Simulation summary

When barium beryllium nitride (BaBe₂N₂) [I4/mcm] is calculated with DFT-r2SCAN, the ΔEf is -1.15 eV/atom. When strontium aluminum hydride (SrAl₂H₂) [P3̄m1] is calculated with DFT-r2SCAN, the net spin moment is 0.00 μB per atom.